Calculated properties

orthorhombic Ga2In2B2AsSb5 (Pmm2) was studied in BEEF-vdW (remark: doubtful: it includes the strain energy of another functional's geometry), where its mixing enthalpy with respect to Pmm2 Ga2B4AsSb5 and Pmm2 Ga2In4AsSb5 equals 51.46 meV/atom.
Within BEEF-vdW, orthorhombic Ga2In3BAsSb5 (Pmm2) (remark: doubtful: it includes the strain energy of another functional's geometry) is found to have a mixing enthalpy with respect to Pmm2 Ga2B4AsSb5 and Pmm2 Ga2In4AsSb5 of 60.98 meV/atom.